Simulation summary

At the LDA level, a stack of MoSe2, WSe2 and WSe2 (bottom to top) in AbA BcB CbC stacking (sites lettered from the bottom, anions in capitals, strained to a common lattice) (remark: not checked against measurements; the LDA lacks long-range dispersion) shows an interlayer adhesion energy per interface of 13.04 meV/Å^2. According to LDA, a 5-layer stack of WSe2 in AbA BcB CaC AcA CaC stacking (sites labeled bottom to top, uppercase for anions and lowercase for cations) (remark: not checked against measurements; the LDA lacks long-range dispersion) has an interlayer adhesion energy per interface of 12.94 meV/Å^2.